DFT results

When HfCaO2Te (space group I4mm) is calculated with HSEsol, the calculated Eg (direct) is 2.377 eV. We ran LDA on a 2D sheet of W2NbS6 (space group Cm) (2 layers) and found that its mean density of states in a window of roughly ±0.2 eV centred on EF is 0.388 states/eV per atom.